1. HfTiZnN in P2/m, No. 10, superlattice with 1/1 periodicity: MS0 mean density of states in a window of roughly ±0.4 eV centred on E_F 0.458 states/eV per atom